We ran DD-PBE0 on V_O defect in amorphous Sn-Zn oxide, Sn/Zn = 2/1 (12 sampled electron trap sites, E_F at the CBM) (remark: a learned potential made the glass; not checked against measurements) and found that its share of sites whose stable charge is +2 is 50 % and its share of sites whose stable charge is 0 is 50 %.

We ran HSE06 (relaxed in HSE06) on V_O defect in amorphous Ga-Zn oxide, Ga/Zn = 1/1 (32 sampled electron trap sites, E_F at the CBM) (remark: a learned potential made the glass; not checked against measurements) and found that its share of sites whose stable charge is +2 is 16 %.